Simulation summary

r2SCAN+rVV10 gives the point defect Nb_{Ge} in alpha-GeSe (space group Pnma) a dNN(Nb–Se) at q = -1 of 2.62 Å, a Nb displacement from the ideal lattice site, charge state -1 of 0.84 Å, a dNN(Nb–Ge) at q = -2 of 2.56 Å and a Nb displacement from the ideal lattice site, charge state -2 of 0.88 Å.